First-principles data

Calculations on Al₅CuNi₂ in Imm2 with hybrid DFT (HSE06) yield a calculated band gap of 0.0 eV.
With r²SCAN+rVV10, we obtain for CS₂ in Pa3̄ a calculated band gap of 0.0 eV.
With hybrid DFT (HSE06), we obtain for TiNbMo5 in Fmm2 an E_f of 0.0 eV/atom.
Calculations on C₁₂H₈N₂Te₄ in P1̄ (under biaxial strain of +2% in the (001) plane, other dimensions fixed) with r²SCAN+D3(BJ) yield a calculated band gap of 0.0 eV.
Calculations on PdTiGe in P6̄2m (+2.4% axial strain in the [0001] direction) with hybrid DFT (HSE06) yield a calculated band gap of 0.0 eV.
Calculations on wurtzite-kesterite ZnAg₂SiS₄ (+3% strain along the [010] axis, no transverse cell relaxation) with hybrid DFT (HSE06) yield a calculated smallest direct gap of 3.008 eV, a hole effective mass mh* harmonically averaged over directions of 0.897 m0, a strain energy of 5.144 meV/atom and an applied uniaxial stress (σ > 0 for tension) of 2.612 GPa. Experiment gives unstrained ZnAg2SiS4 (monoclinic, Pc) a band gap of 3.28 eV (direct).
Calculations on CdPb₂I₆ in P3̄1m with hybrid DFT (HSE06) yield a calculated band gap of 3.0 eV.
Calculations on GdTe₂ in P4/nmm (-1% axial strain in the [001] direction) with DFT-PBEsol yield a calculated band gap of 0.0 eV.
With SevenNet-0 (machine-learned potential), we obtain for Ti2Co5NiAl4 in I4/mmm (+0.5% uniaxial strain along [001]) an atomic volume of 12 Å³/atom.
Calculations on 1T-Nb2CS2 in P-3m1 (+1.5% shear strain between [1-100] and [0001]) with mBEEF yield an average DOS within approximately ±0.2 eV of the Fermi level of 0.292 states/eV per atom.
Calculations on AuCl3 in P21/c with rev-vdW-DF2 yield a median optical excitation energy of 3.812 eV.
With PET-OMAD-S (machine-learned potential), we obtain for OsIn3 in P42/mnm an elastic modulus C44 of 70.87 GPa, a VRH Poisson's ratio of 0.268, a longitudinal sound speed in the polycrystalline material of 4.298 km/s, a transverse acoustic velocity vT in polycrystalline form of 2.421 km/s and a ΘD (elastic) of 285.1 K.